Calculations on the H₃CO–Si(O)(O)–Si–Cl surface dimer with Quantum ESPRESSO (PBE, equivalent core) yield a Si 2p XPS shift of the right-hand atom of 0.88 eV. With r²SCAN ΔSCF with a full core hole, we obtain for a surface of H₂P-Si-Si-F dimer units a Si 2p XPS shift of the right-hand atom of 0.99 eV. Calculations on a −1% strained surface of NC–Si–CH₂–Si–NH₂ dimers with VASP (PBE, initial state) yield a Si 2p XPS shift of the right-hand atom of -0.04 eV. Calculations on the Si–NH–Si dimer capped with Br (left) and H (right) at +0.5 percent applied strain with Quantum ESPRESSO (PBE, equivalent core) yield a Si 2p XPS shift of the right-hand atom of 0.72 eV. With VASP (PBE, half hole), we obtain for H–Si–S–Si–Cl dimers a Si 2p XPS shift of the right-hand atom of 1.39 eV. Calculations on the H–Si–S–Si–CCH dimer configuration under +1% strain with Quantum ESPRESSO (PBE, equivalent core) yield a Si 2p XPS shift of the right-hand atom of 1.06 eV. With r²SCAN ΔSCF with a full core hole, we obtain for the F–Si(O)–Si–SH dimer a Si 2p XPS shift of the right-hand atom of 0.46 eV. With r²SCAN ΔSCF with a full core hole, we obtain for the Si(O)(O)–Si dimer bearing H₃C on the left and NH₂ on the right (−1.5% applied strain) a Si 2p XPS shift of the right-hand atom of 0.75 eV. Calculations on H–Si(O)(O)–O–Si–F dimers at +0.5% strain with VASP (PBE, half hole) yield a Si 2p XPS shift of the right-hand atom of 2.11 eV. With Quantum ESPRESSO (PBE, equivalent core), we obtain for H–Si–S–Si–SH dimers at +1% strain a Si 2p XPS shift of the right-hand atom of 1.05 eV. Calculations on a surface with Cl-Si-O-Si(O)-OCH₃ dimer units with r²SCAN ΔSCF with a full core hole yield a Si 2p XPS shift of the right-hand atom of 1.98 eV. With r²SCAN ΔSCF with a full core hole, we obtain for the +1.5%-strained surface terminated by HS–Si–Si(NH)–CH₃ dimers a Si 2p XPS shift of the right-hand atom of 0.55 eV. Calculations on the oxygen-bridged dimer F-Si(O)-O-Si-NH₂ strained by +2% with r²SCAN ΔSCF with a full core hole yield a Si 2p XPS shift of the right-hand atom of 1.30 eV.